Mn2VF6 (P42/mnm) by r2SCAN+U => maximal altermagnetic spin-splitting energy 0.04 eV, average altermagnetic spin splitting 0.009 eV, energy gain of the most stable altermagnetic configuration over the lowest non-altermagnetic one 3.6 meV per magnetic atom